At the PBE+D3 level, AlGaIn₂S₆ in Cm shows a theoretical minimum direct band gap of 1.340 eV.